DFT results

the symmetric [1-210]-tilt grain boundary on (20-21) in hcp Ru (pulled along its normal at 0 K with the lateral lattice held, 44-site bicrystal 2.7 Å across at its narrowest with boundaries 13 Å apart, 450 eV cutoff, strain counted from the clean bicrystal's length) was studied in DFT-r2SCAN, where its most-elongated Ru-Ru bond distance at the stress peak equals 3.60 angstrom, its radius of the largest void, to the nearest nucleus, at the highest stress equals 2.1 angstrom and its maximum lateral displacement between neighbouring atoms at peak stress equals 0.2 angstrom.